First-principles data

Q: What does HSE06 on r2SCAN geometries give for a Ga atom (bonded to 4 O; 3.41 Å from the defect) at interstitial H (charge +1; as a hydroxyl; nearest metals Zn at 2.5 Å, Ga at 2.7 Å, In at 2.8 Å, Zn at 2.9 Å and Zn at 3.0 Å) in amorphous InGaZnO4 of low density (5.53 g/cm³) (remark: such values missed their lab check; a learned potential made the glass)?
A: The gallium-71 quadrupolar coupling C_Q is -29.4 MHz.

Task: estimate the HSE06 on r2SCAN geometries result for a Ga atom (bonded to 5 O; 2.42 Å from the defect) at interstitial H (charge -1; as a hydroxyl; nearest metals Ga at 2.4 Å, Zn at 2.5 Å, Zn at 2.5 Å, In at 2.6 Å and Ga at 2.8 Å) in amorphous oxide with a metal composition of In:Ga:Zn = 1:2:1 (remark: such values missed their lab check; a learned potential made the glass; metals trap two of the electrons, and in HSE06 such forms are almost never as stable as charge +1).
Answer: gallium-71 quadrupolar coupling C_Q -12.6 MHz